Computed values

Q: What does PBEsol ΔSCF on r2SCAN+rVV10 geometries give for a C atom (in C2F3O2; bonded to 2 O and C) of the adsorbed product of the step OH* + CF3COOH → O2CCF3* + H2O on amorphous SiO2 with 4.1 OH per nm² (coverage 0.69 per nm²) (remark: not checked against measurements; one small patch, and a learned potential made the glass; the surface is metastable, as it has a lower form; the product may have lower forms; less sure, as electrons probably drifted into a level that the hole pulls down)?
A: The C 1s binding energy shift relative to C bonded to 2 O and C in gas-phase CF3COOH is -0.63 eV.

Q: What does RPBE ΔSCF on r2SCAN+rVV10 geometries give for a C atom (in CH3; bonded to 3 H, and to 3 Ru of the surface; one of 2 alike) of reacted GaMe3 (split into CH3Ga (on Ru) and 2 × CH3 (on Ru)) on clean (0001) surface of ruthenium (adsorbed at a surface density of 0.99 × 10¹⁴ per cm²) (remark: not checked against measurements; other products may be lower)?
A: The C 1s core-level shift relative to C bonded to 3 H and Ga in gas-phase GaMe3, with the work function of the adsorbate-free surface added is -0.47 eV.

Task: estimate the r2SCAN ΔSCF on r2SCAN+rVV10 geometries result for a C atom (bonded to 2 H, O and C) of intact adsorbed BuOH on hydroxylated m-HfO2(-111) with terminal and bridging OH coverages of 2.3 and 2.3 nm⁻² (adsorbed at a surface density of 0.76 × 10¹⁴ per cm²) (remark: not checked against measurements).
Answer: core-level C 1s binding-energy shift (relative to C bonded to 2 H, O and C in gaseous BuOH) -0.26 eV, initial-state part of the C 1s shift (relative to C bonded to 2 H, O and C in gaseous BuOH) 1.00 eV and final-state (screening) part of the C 1s shift (relative to C bonded to 2 H, O and C in gaseous BuOH) -1.26 eV

Task: estimate the PBEsol ΔSCF on r2SCAN+rVV10 geometries result for a C atom (in C4H10Al; bonded to 3 H and C; one of 2 alike) of reacted AlEt3 (split into C4H10Al (on O) and C2H5 (on Mo)) on (110) surface of molybdenum with a 2×1 superstructure of oxygen in threefold hollows at half-monolayer coverage (adsorbed at a surface density of 0.89 × 10¹⁴ per cm²) (remark: not checked against measurements; other products may be lower).
Answer: core-level C 1s binding-energy shift (relative to C bonded to 3 H and C in gaseous AlEt3, after adding the adsorbate-free surface's work function) -1.02 eV

Task: estimate the r2SCAN ΔSCF on r2SCAN+rVV10 geometries result for a C atom (in C3H9Si; bonded to 3 H and Si; one of 3 alike) of reacted SiMe3F (split into C3H9Si (on Si) and F (on Si)) on clean (100) surface of silicon with p(2×2) ordering of buckled dimers (adsorbed at a surface density of 0.85 × 10¹⁴ per cm²) (remark: not checked against measurements; other products may be lower).
Answer: core-level C 1s binding-energy shift (relative to C bonded to 3 H and Si in gaseous SiMe3F) -1.06 eV, initial-state part of the C 1s shift (relative to C bonded to 3 H and Si in gaseous SiMe3F) 0.60 eV and final-state (screening) part of the C 1s shift (relative to C bonded to 3 H and Si in gaseous SiMe3F) -1.66 eV

Q: What does PBEsol ΔSCF on r2SCAN+rVV10 geometries give for a C atom (bonded to H and 2 C, and to Al of the surface; one of 2 alike) of intact adsorbed MgCp2 on pristine (0001) facet of α-phase Al2O3 (adsorbed at a surface density of 0.73 × 10¹⁴ per cm²) (remark: not checked against measurements; partly dissociated, with a bond stretched by over 18%)?
A: The carbon 1s core-electron binding energy shift (ΔCEBE) relative to the C site bonded to H, 2 C and Mg in a free magnesocene molecule is -0.93 eV.